First-principles data

compound & space group & system & theory & remark & IP [eV] & observed \\
\hline
ZnSO4 & Pnma & (100) surface, ending in half a plane of Zn over 3 O, from the bulk band edges & HSE06 & - & 8.41 & - \\
Na$_2$YMoO$_4$(PO$_4$) & Ibca & (001) face, 2 O termination above Mo, from the bulk band edges & HSE06 & - & 8.68 & - \\
TlF3 & Pnma & (100) surface, ending in F over 2 F, Tl and F, from the bulk band edges & HSE06 & - & 11.89 & - \\
(100) tetragonal lead titanate surface & P4mm & PbO termination above TiO$_2$, from the bulk band edges & r²SCAN & - & 4.63 & PbTiO3 (P4mm): ionisation energy = 6.9 eV (valence band maximum relative to vacuum) \\
(001) SrAg$_2$MnV$_2$O$_8$ surface & C2/c & half a plane of SrO$_2$ termination above V, from the bulk band edges & HSE06 & - & 5.23 & - \\
NaCrSi2O6 & C2/c & (100) surface, ending in half a plane of NaCr over O, from the bulk band edges & HSE06 & - & 5.19 & - \\
CsCl-type CsI & Pm-3m & (100) surface, ending in half a plane of I over Cs, from the bulk band edges & HSE06 & - & 7.41 & CsI (Pm-3m): ionisation energy = 6.4 eV (photoemission threshold) \\
(010) LiSrBO$_3$ surface & P2$_1$/c & O termination above Li, from the bulk band edges & HSE06 & - & 6.56 & - \\
(11$\bar{1}$) SrNiRuO$_6$ surface & C2 & 0.5 O (out of 2 O) termination above 2 O and Ni, from the bulk band edges & HSE06 & - & 6.95 & - \\
(001) Ca$_4$SiN$_4$ surface & P2$_1$/c & Ca termination above N, from the bulk band edges & HSE06 & - & 2.27 & - \\
(110) sulvanite-type copper vanadium selenide surface & - & half a plane of Cu$_2$Se$_2$ termination above CuVSe$_2$, from the bulk band edges & HSE06 & - & 5.00 & - \\
(001) SrFe$_2$(P$_2$O$_7$)$_2$ surface & P$\bar{1}$ & half a plane of SrFe termination above O, from the bulk band edges & HSE06 & - & 7.30 & - \\
(110) AgZn$_2$InS$_4$ surface & I$\bar{4}$2m & Zn$_2$S$_2$ termination above AgInS$_2$, from the bulk band edges & HSE06 & - & 6.68 & - \\
(001) ordered Bi$_2$Se$_{0.5}$S$_{2.5}$ surface & C2/m & half a plane of S termination above S and Bi, from the bulk band edges & HSE06 & - & 6.19 & - \\
(131) ScWO$_4$ surface & Cmmm & O termination above O and ScW, from the bulk band edges & HSE06 & - & 5.03 & - \\
(100) SrHo$_2$S$_4$ surface & Pnma & Sr termination above S, from the bulk band edges & HSE06 & 4f levels left out & 5.21 & - \\